{"compound": "Br2 Cs1(1 1 0) surface", "space_group": "I4/mmm", "system": "13.8 Å film", "method": "sX-LDA", "remark": "doubtful: it includes the strain energy of another functional's geometry", "γ_surf [J/m2]": 0.10}
{"compound": "C3 Nb2 V1 W1(11-20) surface", "space_group": "R3m", "system": "4.6 Å film", "method": "optB88-vdW", "remark": "doubtful: it includes the strain energy of another functional's geometry", "γ_surf [J/m2]": 3.07}
{"compound": "Al3 In2 P5(11-20) surface", "space_group": "R3m", "system": "6.0 Å film", "method": "PET-OMAD-S (machine-learned potential)", "γ_surf [J/m2]": 0.88}
{"compound": "Al1 Ga2 N3(1 1 0) surface", "space_group": "C222₁", "system": "4.2 Å film", "method": "r2SCAN", "γ_surf [J/m2]": 3.65}
{"compound": "Mg2Cd3S4Se", "space_group": "Imm2", "system": "(010) surface, 8.2 Å film", "method": "PBEsol", "γ_surf [J/m2]": 0.47}
{"compound": "Ni5 Pt4(1 0 0) surface", "space_group": "I4/mmm", "system": "7.8 Å film", "method": "EAM (force field)", "γ_surf [J/m2]": 2.54}
{"compound": "HfZr2Cr2N5", "space_group": "C2/m", "system": "(010) surface, 8.9 Å film", "method": "PBEsol", "γ_surf [J/m2]": 1.32}
{"compound": "Ir1 La3 Pt2(1 0 0) surface", "space_group": "C2/m", "system": "6.9 Å film", "method": "PBEsol", "γ_surf [J/m2]": 1.13}
{"compound": "Pd2 Ta1(0 0 1) surface", "space_group": "I4/mmm", "system": "4.2 Å film", "method": "LDA", "remark": "doubtful: it includes the strain energy of another functional's geometry", "γ_surf [J/m2]": 2.62}
{"compound": "Ba2Zn", "space_group": "I4/mmm", "system": "(110) surface, 5.7 Å film", "method": "r2SCAN", "γ_surf [J/m2]": 0.39}
{"compound": "In2 Te1(0 0 1) surface", "space_group": "C2/m", "system": "12.6 Å film", "method": "MACE-MPA-0 (machine-learned potential)", "remark": "doubtful", "γ_surf [J/m2]": 0.11}
{"compound": "Cu1 Pt5(1 0 0) surface", "space_group": "C2/m", "system": "5.8 Å film", "method": "MEAM (force field)", "γ_surf [J/m2]": 2.17}